compound  space group  functional  remark  excess enthalpy over a mechanical mixture of Fm-3m Mn3Si and Fm-3m Mn3Ge [meV per atom]
ordered Mn3Si0.75Ge0.25  Pm-3m, cubic  PW91  doubtful: it includes the strain energy of another functional's geometry  1.518